| Crystal | Symmetry | Theory | Result |
|---|---|---|---|
| Mg₂Ni₃Ge₂ | Pmma, #51 | r²SCAN | absorption cross section per unit volume of a small sphere in water from 400 to 700 nm 20 μm²/μm³; absorption cross section per unit volume of a small sphere in water from 700 to 1350 nm 4.8 μm²/μm³ |
| Cs2AgBaCl5 | Cmc21 | r2SCAN+rVV10 shifted to the HSE06 gap | index of refraction along a at a wavelength of 589 nm 1.73; refractive index at 589 nm for light polarized along b 1.70; refractive index at 589 nm for light polarized along c 1.70 |
| La2YNi2 | P4/mbm | r²SCAN | CIE 1976 lightness 83; a* (CIELAB colour) 1; CIELAB yellow-blue coordinate b* 2; chroma (C*ab) 2 |
| MoICl₃ | Cc, #9 | r2SCAN+U+rVV10 | average QTAIM charge of Mo 1.70 e; average QTAIM charge of I 0.00 e; average QTAIM charge of Cl -0.57 e |
| Ba₃SrMg₄F₁₆ | Cm, #8 | r²SCAN | K0 65 GPa |
| AlCrTe4 | P2/m | r2SCAN+rVV10 | bare plasma frequency ωpl 3.07 eV; r.m.s. Fermi speed 3.93 ×10⁵ m/s; product of resistivity and mean free path 21.7 ×10⁻¹⁶ Ω m²; lowest free-carrier plasma energy 2.43 eV; largest principal plasma frequency 3.74 eV; ρλ product along the best axis 15.0 ×10⁻¹⁶ Ω m² |
| ordered In₀.₅Ga₀.₅ | P2₁/m, #11 | r²SCAN | bandwidth of hyperbolic dispersion 0.00 eV; absorptive part ε2 of the interband dielectric function averaged from 800 to 2500 nm 58 |
| TiAuZn2 | F-43m | r²SCAN | N(EF) 0.47 per eV per atom |
| BaYAu | P4/nmm | r²SCAN | formation energy per atom -0.6 eV atom⁻¹ |
| SrLaGa₄ | Immm, #71 | r²SCAN | (ρλ)_max (worst transport axis) 58.2 ×10⁻¹⁶ Ω m² |
| BaCo₂Ge₂ | Fddd, #70 | r²SCAN | (ρλ)_max (worst transport axis) 46.3 ×10⁻¹⁶ Ω m² |
| CaIn₅ | Cmmm, #65 | r²SCAN | mean atoms-in-molecules (AIM) basin volume for Ca 15.0 Å³; mean atoms-in-molecules (AIM) basin volume for In 28.3 Å³ |
| Mg₂IrGa₃ | R3̄m, #166 | r²SCAN | ε2 at 0.5 eV excluding the intraband (Drude) term 44; ε2 at 0.75 eV excluding the intraband (Drude) term 25; ε2 at 1 eV excluding the intraband (Drude) term 26; ε2 at 1.25 eV excluding the intraband (Drude) term 31; ε2 at 1.5 eV excluding the intraband (Drude) term 28; ε2 at 2 eV excluding the intraband (Drude) term 24 |
| LaIr₄In₆ | I4̄2m, #121 | r²SCAN | V/N 22 Å³/atom |
| C₁₂H₉N₃O₂S | P1̄, #2 | r2SCAN+rVV10 | formation energy per atom -0.1 eV atom⁻¹ |
| Y₃Pd₇Au₂ | R3̄m, #166 | r²SCAN | n(Y 4d) per atom summed over filled states 1.8; occupied Y 4d band centre relative to EF -2.74 eV; n(Pd 4d) per atom summed over filled states 9.3; occupied Pd 4d band centre relative to EF -2.94 eV; n(Au 5d) per atom summed over filled states 9.7; occupied Au 5d band centre relative to EF -4.78 eV |